crystal	space group	system	method	result
Pb$_5$Ge$_3$O$_8$	No. 8	-1% equibiaxial strain in (010)	rev-vdW-DF2	longest center-to-vertex distance in the Ge coordination polyhedron 1.967 angstrom; ε$_{zz}$ (z normal to the (010) plane) 0.391 %
Sc3AlN4	P-6m2	-	r2SCAN	calculated direct gap E$_g$,dir 2.119 eV